Q: What does r²SCAN with HSE06 band edges give for a germanium monovacancy in SrCa3Ge2 (space group Pmc2_1) (Wyckoff site 2a, x = 0, y = 0.36, z = 0.76) (remark: further charges may be stable)?
A: The ε(2+/+) − E_v is 0.48 eV, the E_c − ε(2+/+) is 0.33 eV, the ε(+/0) − E_v is 0.80 eV and the donor ionization energy (+/0) is 0.01 eV.